Computed values

Q: What does HSE06-D3(BJ)//r²SCAN+rVV10 with a CCSD(T) cluster correction give for the etch step (*O)3SiF + FNO(g) → (*O)2SiF2 + *ONO (FNO breaking the Si-O back bond) on α-cristobalite SiO2(101) with a surface fluorine density of 4.9 nm⁻² (1.63 nm² cell) (remark: r2SCAN+rVV10 missed its lab check on barriers; a lower path may exist)?
A: The reaction barrier measured from the adsorbed initial state is 0.62 eV, the ETS (relative to separated reactants) is 0.42 eV, the backward activation energy Ea,b is 0.07 eV and the ΔE‡_overall (maximum of Ej − Ei with state j after state i) is 0.74 eV.

Q: What does rev-vdW-DF2//r²SCAN+rVV10 give for the etch step (*Ge)2SiF2 + HF(g) → (*Ge)SiF3 + *GeH (HF breaking the Si-Ge back bond; once the site has reacted with 1 HF) on Si0.5Ge0.5(100)-(2×1), with one H on each dimer atom (at a site where one Si atom starts bonded to F at 1.60, F at 1.60, Ge at 2.37, Ge at 2.37 Å, 1.22 nm² cell) (remark: r2SCAN+rVV10 missed its lab check on barriers; a lower path may exist; one random arrangement of the alloy)?
A: The reaction barrier with respect to the adsorbed reactant is 1.35 eV, the ETS relative to the separated reactants is 1.12 eV and the activation barrier in the reverse direction is 2.09 eV.